DFT results

At the DFT (r2SCAN) level, Bi on Ge's site next to a vacancy of Ge in diamond-cubic Ge in Fd-3m (in its lowest form at each charge) (remark: the spin is unsure) shows a (0/-) acceptor level above the valence band of 0.06 eV, a pressure coefficient of the (0/-1) transition level relative to the valence band maximum of -2 meV/GPa and a pressure derivative of the (0/-1) level depth below the conduction-band minimum of 49 meV/GPa.

According to RPBE-D3(0) on r2SCAN+rVV10 geometries, one O atom on free-standing monolayer h-BN with a 21.8° tilt grain boundary of pentagons and heptagons containing B–B bonds (relaxed defect has inequivalent sides, one taken as the top) (remark: r2SCAN+rVV10 missed the one such barrier measured; bonds of the sheet break open; partly strain, at r2SCAN+rVV10's lattice constant) has a transition-state energy ETS for penetration (isolated-atom reference) of -4.46 eV, an ETS for penetration relative to ½ O2 of -1.57 eV and a ΔETS (permeation, pristine-sheet adatom reference) of -2.85 eV.

At the DFT (r2SCAN) level, GaN in F-43m, cubic (fully relaxed (111)[1-10] shear deformation) (remark: this method missed its lab check) shows a τ_ideal (true shear stress, first peak) of 18.2 GPa and a normalized ideal shear strength τ_max/G of 0.222.

According to PBEsol on HSE06 geometries, a Mn_Hf center in HfZrO4 in Pc, monoclinic (polar orthorhombic phase, Hf and Zr in alternate (001) planes, charge -1, spin 2, about C1 symmetry, nucleus: Mn with 6 O at 1.93 to 2.44 Å, part of the defect and with the most spin) (remark: not checked against measurements; the sign means little, as η is near 1) has a nuclear quadrupole coupling constant of ⁵⁵Mn of -27.0 MHz.

At the DD-r2SCAN level, Ni on Mg's site in MgO in Fm-3m (net spin 0 μB at charge +2 and 1 μB at charge +1) (remark: a lower electronic state was found; such values missed their lab check) shows a Franck–Condon relaxation energy in charge state +2 after a vertical transition from charge state +1 of 1.51 eV, a Huang–Rhys factor S for relaxation in charge state +2 from the geometry of charge state +1 of 22, an effective mode energy in charge state +2, one-dimensional +2/+1 configuration coordinate of 64 meV, a Franck–Condon relaxation energy in charge state +1 after a vertical transition from charge state +2 of 1.60 eV, a Huang–Rhys factor S for relaxation in charge state +1 from the geometry of charge state +2 of 24 and an effective mode energy in charge state +1, one-dimensional +2/+1 configuration coordinate of 60 meV.

According to DFT (r2SCAN), the (N_O–v_O) defect complex in ZrSiO4 in I4_1/amd, tetragonal (net charge +3 e) has a Bader charge of one O atom 1.8 Å from the defect center of -1.09 e, a Bader charge of one Zr atom 2.0 Å from the defect center of 2.65 e, a Bader charge of one Zr atom 2.1 Å from the defect center of 2.73 e, a Bader charge of one O atom 2.6 Å from the defect center of -1.47 e, a Bader charge of one O atom 2.7 Å from the defect center of -1.48 e and a Bader charge of one Si atom 2.9 Å from the defect center of 3.14 e.

At the DD-r2SCAN level, a Mo_Al center in AlN (total spin moment of 2 μB in the +1 charge state and 1 μB in the 0 charge state) (remark: the spin is unsure) shows a (+/0) donor level above the valence band of 4.33 eV and a (+/0) donor level below the conduction band of 2.32 eV.

According to BEEF-vdW on rev-vdW-DF2 geometries, an ordered monolayer of the alkyne C20H38 (R-C≡CH → RCC* + ½ H2, R = octadecyl) on bare Rh(111) surface (areal density 4.6 nm⁻², 2-molecule supercell) (remark: this kind of calculation missed its lab check; such changes were mostly too negative) has a work function shift ΔΦ on coating of -1.28 eV.

At the RPBE//rev-vdW-DF2 level, the reaction SiH4* → SiH3* + H* on Si-terminated CoSi2(111) precovered with 2.7 Me-amd per nm² (1.49 nm² cell, Me-amd: N,N'-dimethylacetamidinate) (remark: the layer rearranges into a lower form than its reference; the layer has a lower arrangement that the search missed; counts from the reactant's rearranged layer) shows an activation energy of the reverse reaction from the separately adsorbed products of 2.03 eV.

At the harmonic transition-state theory on rev-vdW-DF2 level, the reaction Sc(N(CH3)2)3* → Sc(CH3NCH2)(N(CH3)2)2* + H* on Al/Sc-terminated Al3Sc(111) precovered with 15.3 Al per nm² (2.03 nm² surface supercell) (remark: this method missed its lab check on clean surfaces' barriers; the surface itself rearranges; an adsorbed state may be short-lived; the barrier may be far too high, as the path may not begin at the reactant's lowest pose; only an estimate, as no saddle converged; may be too fast, as any rise to the separated fragments isn't counted) shows a decadic logarithm of the forward rate coefficient in s⁻¹ at 200 °C of 0.7, a decadic logarithm of the forward rate coefficient in s⁻¹ at 300 °C of 2.8 and a decadic logarithm of the forward rate coefficient in s⁻¹ at 400 °C of 4.3.

At the TASK on r2SCAN+rVV10 geometries level, a shorted capacitor of wurtzite Al0.67Sc0.33N (0001) between Mo(110) electrodes (8 cation planes thick, ordered alloy with zigzag chains of the rarer cation, bcc Mo strained to fit the film, abrupt single-domain model, with Pt in place of the metal of the electrode's first plane at its top interface, at the top electrode) (remark: the same calculation in r2SCAN+rVV10 missed its lab check; an electrode reconstructed; includes any change in the interface's bonding) shows an n-type SBH difference between polarization states (away from minus toward the electrode) of 0.39 eV.

According to HSE06 on r2SCAN geometries, a Zn atom (bonded to 4 O; 3.30 Å from the defect) at an O vacancy with one H 4.3 Å away (charge -1; as H on metal; the missing O was bonded to 2 In and 2 Zn; the metals nearest to the vacant site are In at 1.7 Å, Zn at 1.9 Å, Zn at 2.0 Å, Zn at 2.6 Å and Zn at 3.3 Å) in non-crystalline In–Ga–Zn oxide with [In]:[Ga]:[Zn] = 1:1:2 (remark: such values missed their lab check; a learned potential made the glass; it may ionize in a larger cell; metals trap two of the electrons, and in HSE06 such forms are almost never as stable as charge +1; includes a lasting rearrangement of the glass) has a ⁶⁷Zn quadrupole coupling constant (C_Q) of -9.3 MHz.

At the DFT (r2SCAN) level, the (Sc_Zr–v_O) defect complex in monoclinic ZrO2 in P2_1/c, monoclinic (O site (4 × Zr, 2.15–2.27 Å), q = -1) (remark: such values missed their lab check) shows an O 1s EB(defective) − EB(pristine) in the initial-state picture for an atom 2.1 Å from the defect centre of -0.34 eV, an O 1s EB(defective) − EB(pristine) in the initial-state picture for an atom 2.2 Å from the defect centre of -0.37 eV, an O 1s EB(defective) − EB(pristine) in the initial-state picture for an atom 2.3 Å from the defect centre of -0.39 eV, an O 1s EB(defective) − EB(pristine) in the initial-state picture for an atom 2.4 Å from the defect centre of -0.34 eV, an O 1s EB(defective) − EB(pristine) in the initial-state picture for an atom 2.9 Å from the defect centre of -0.10 eV and an O 1s EB(defective) − EB(pristine) in the initial-state picture for an atom 3.0 Å from the defect centre of -0.37 eV.

According to DFT (r2SCAN), Ca/Nb co-substituted HfO2 (monoclinic, P21/c) with cation fractions of 6.25% and 12.5%, respectively (σ = 0, single SQS configuration, Hf26Nb4Ca2O64) (remark: not checked against measurements) has a pseudocubic lattice parameter, shortest axis of 5.116 angstrom, an intermediate pseudocubic lattice parameter of 5.187 angstrom and a largest of the three pseudocubic cell lengths of 5.287 angstrom.

According to DD-r2SCAN, Al on As's site in zinc-blende AlAs in F-43m (net spin 3 μB at charge +1 and 2 μB at charge 0) (remark: such values missed their lab check) has a full width at half maximum of the emission band at 0 K for hole capture at charge 0 of 0.20 eV.

According to RPBE on r2SCAN geometries, In migration by the vacancy mechanism in ZrC in Fm-3m (on Zr's site, paired with a vacancy of Zr, rich limits set by the pure elements or spontaneous vacancies, ignoring other compounds) (remark: the same calculation in r2SCAN missed its lab check; a lower path may be missing; diffusion in real samples may be far faster) has an Ea for diffusion, equilibrium cv, Zr-rich of 8.78 eV and an Ea for diffusion, equilibrium cv, C-rich of 7.90 eV.

At the DFT (r2SCAN) level, a Zn_Ga center in corundum-type Ga2O3 (+1 charge state with 2 unpaired e⁻) (remark: sensitive to a small gap between the defect's levels) shows a Zn–O bond-stretching force constant (3 nearest O neighbours) of 5.1 eV/Å² and a Zn–O stretching force constant for the 4th to 6th nearest O atoms of 1.8 eV/Å².

According to r2SCAN+rVV10, the band of the symmetric La-O stretch of OH bonded to Hf and two La (mixed with the skeletal bend at Hf bonded to three Cl and three O; one mode per cell) at the reacting site after the step O-H* + HfCl4 → O-HfCl3* + HCl on hydroxylated hexagonal La2O3(0001), with 10.0 OH per nm² (1.2 nm² cell) (remark: not checked against measurements; one of several forms of this termination; the product may have lower forms; less sure, as it couples to atoms that were held) has a surface-normal component of the infrared intensity per cell of 8.2 km/mol.

According to r2SCAN with half a core hole, an O atom (neighbours In at 2.09 Å (which has 5 O), In at 2.10 Å (6 O), In at 2.16 Å (5 O)) in amorphous In-Ga oxide (In:Ga = 1:1) (defect-free, quenched sample 5, 1 eV broadening, energy scale calibrated to ZnO's measured peak) (remark: such values missed their lab check; a learned potential made the glass) has an E_onset (O K-edge, σ = 0.25 Mb) of 530.88 eV, a spectral centroid Ec of the oxygen K-edge absorption in the range 528 to 548 eV of 538.47 eV, an energy of the 1st of 4 peaks in the oxygen K-edge X-ray absorption spectrum of 532.7 eV, a hν at the 2nd of 4 O K-edge absorption maxima of 536.2 eV, an oxygen K-edge NEXAFS peak position (3rd peak out of 4) of 538.5 eV and an O K-edge NEXAFS peak position (4th of 4) of 545.8 eV.

According to optB88-vdW//rev-vdW-DF2, NH2N* → NH2* + N* on Pt(111) (remark: not checked against measurements) has a surface reaction energy ΔE, each adsorbate in its own cell of -0.50 eV.

At the harmonic transition-state theory on optB88-vdW//rev-vdW-DF2 level, the reaction Mo(NH3)P(PF3)3* → MoP(PF3)3* + NH3* on Mo/N-terminated β-Mo2N(001) (remark: the same calculation in rev-vdW-DF2 missed its lab check on barriers) shows a decadic logarithm of the forward rate coefficient in s⁻¹ at 200 °C of 11.8, a decadic logarithm of the forward rate coefficient in s⁻¹ at 300 °C of 12.1 and a decadic logarithm of the forward rate coefficient in s⁻¹ at 400 °C of 12.3.

According to hybrid DFT (HSE06), an O atom (bonded to 3 Hf at 1.99 to 2.68 Å; 2.5 Å from the defect's centre; 3.3 Å into the amorphous HfO2 from the SiO2/HfO2 interface nearest the channel's upper face) at an O vacancy (charge 0; 1.6 Å into the amorphous HfO2 from the SiO2/HfO2 interface nearest the channel's upper face) in a stack of HfO2 on Si(001) with an interfacial SiO2 layer (remark: one small model of the interface; atoms move off their sites; the defect has rebonded away from its first site) has a q_IAO(O) in the ground state of -0.78 e.

According to HSE06-D3(BJ)//r2SCAN+rVV10, the reaction PH3(g) → PH2* + H* (dissociative adsorption; PH2 goes to the B atom and H to the Ge atom) at the two atoms of one dimer (bare Ge and bare B) on clean Ge(001)-2×1 (2.56 nm² cell) (remark: r2SCAN+rVV10 missed its lab check on barriers) has a forward reaction barrier from the adsorbed state of 1.01 eV, an apparent barrier referenced to separated reactants of -0.57 eV and an activation energy of the reverse reaction of 1.10 eV.

According to DFT (r2SCAN), In-Y co-doped h-BN-like AlN (8.33% In, 8.33% Y of cation sites), constrained to be planar (σ = 0, single SQS configuration, Al40In4Y4N48) (remark: not checked against measurements) has an energy difference from the wurtzite phase, E − E_wurtzite of 272.8 meV per formula unit.

At the ωB97M-V//r2SCAN+rVV10 level, EtOH adsorbed on GaAs(100)-(2×2), ending in As dimers with one H each (coverage 0.78 per nm², intact) (remark: not checked against measurements) shows an adsorption energy (negative if bound) of -0.51 eV.

According to PBEsol ΔSCF on r2SCAN+rVV10 geometries, a C atom (in C2H6HfN; bonded to 3 H and N; one of 2 alike) of the adsorbed product of the step O-H* + (O)2Hf(NMe2)2* → (O)3Hf(NMe2)* + HNMe2 (earlier: Hf(NMe2)4 binds at O-H and loses NMe2 as HNMe2, then the grafted group loses NMe2 as HNMe2 to another O-H) on hydroxylated monoclinic HfO2(001), with 7.6 bridging OH per nm² (coverage 0.95 per nm²) (remark: its lab check passed, but had no case like this; the product may have lower forms) has a C 1s BE (vs. E_vac of the adsorbate-free surface, one-point calibration to experiment) of 290.15 eV.

At the optB88-vdW on rev-vdW-DF2 geometries level, an ordered monolayer of the thiol C8H18S (R-SH → RS* + H*, R = octyl, H* on a surface anion) on clean rutile GeO2 (110) surface (areal density 4.2 nm⁻², 3-molecule supercell) (remark: not checked against measurements; sensitive to the slab's thickness; not every molecule is bonded to the surface; protons moved, so the layer isn't quite the equation's product) shows a monolayer formation energy per molecule from the uncoated substrate and the vapor (negative values favorable) of -2.03 eV.

At the ωB97X-D3(BJ) level, the transition state of the gas-phase protolysis Ir(CH2CHCHCH2)Cp + CH3OH → Ir(CH2CHCHCH2)(CH3O) + CpH (on the singlet potential energy surface) shows a length of the Ir-C bond being cleaved of 2.32 angstrom, a MBO(Ir–C) for the breaking bond of 0.94, a length of the H-O bond being cleaved of 1.21 angstrom, a MBO(H–O) for the breaking bond of 0.41, a length of the forming Ir–O bond of 2.03 angstrom and a MBO of the forming Ir–O bond of 0.50.

At the DD-r2SCAN level, a Mn_Al center in rhombohedral LaAlO3 (total spin moment of 4 μB in the 0 charge state and 5 μB in the -1 charge state) (remark: from an extrapolated curve; such barriers missed their lab check, and real ones can be far lower) shows a ΔEb for hole capture, q = -1 (classical, from potential energy curves along the configuration coordinate) of 1.20 eV.

According to hybrid DFT (HSE06), the (v_O–H_i) defect complex in theta-Al2O3 (charge 0, spin 1/2, on the O site with 3 Al at a mean 1.79 Å, about Cs symmetry, nucleus: H with 3 Al at 1.72 to 1.93 Å, part of the defect, 1.91 Å from the atom with the most spin) (remark: this charge is never the stable one) has a weakest principal component of the ¹H hyperfine interaction of 122 MHz, a ¹H A-tensor principal component of second-largest magnitude of 123 MHz and a largest-magnitude principal value of the ¹H hyperfine tensor of 178 MHz.

At the rev-vdW-DF2 level, N2 on CH3-precovered Ru(0001) (5.9 CH3/nm²) (1.02 nm² surface supercell) shows a d(N_ads–Ru_surf), shortest of 1.94 angstrom and a r(N–N) within the adsorbate of 1.13 angstrom.

At the r2SCAN+rVV10 level, a 4-atom Al cluster on α-cristobalite SiO2(101) with 2.4 OSiMe3 and 2.4 OH per nm² (lowest form found, unreacted with the surface) (remark: this method missed its lab check; may include a change of the surface itself; an atom lies within the surface; rests on an intact structure that is metastable against reacting with the surface) shows a ΔE per atom relative to bulk metal of 1.87 eV, an Eb = (E_slab + n E_atom − E_cluster/slab)/n of 1.87 eV and a fragmentation energy, N → 2 + 2 atoms, both fragments adsorbed of 2.90 eV.